First-principles data

We ran DFT (PBE) on Sc2AlInN4 [Cmmm] and found that its incompressibility is 193 GPa.